Calculated properties

At the r2SCAN+SOC level, ordered In0.5Ga0.5Te (space group I222) (+1% isotropic strain within the (010) plane) shows an E_strain of 0.886 meV atom⁻¹ and an average in-plane stress (tensile positive) of 0.439 GPa. At the DFT (PBE) level, RuZrMo4N6 (space group P3m1) (-2% [1-100] uniaxial strain) shows a cell volume per atom of 10.3 Å³/atom. According to PET-MAD-S 1.6 (machine-learned potential), Co3NiSi8 (space group Cmmm) (P = 16 GPa) has a cell volume per atom of 11.6 Å³/atom. According to revTPSS, CdHgSeTe (space group Pmm2) (shear strain of +1.8% between the [001] and [010] directions) has an E_strain of 0.549 meV atom⁻¹ and a tangential stress of 0.312 GPa.